Calculated properties

Compound  Case  Functional  Remark  Energy of the conduction valley at L relative to the band edge (undoped host) [eV]  Change on doping in the energy of the conduction valley at L relative to the band edge [eV]  Energy of the conduction valley at Γ relative to the band edge (undoped host) [eV]  Change on doping in the energy of the conduction valley at Γ relative to the band edge [eV]
bulk AlSb (F-43m) in which 3.12% of the antimony sites are occupied by silicon (impurity density 5.4×10²⁰ cm⁻³)  periodically arranged neutral impurities, cell dimensions from r2SCAN+rVV10 for the undoped crystal, no spin-orbit interaction  HSE06 on r²SCAN geometries  not checked against measurements  0.191  0.000  0.527  -0.003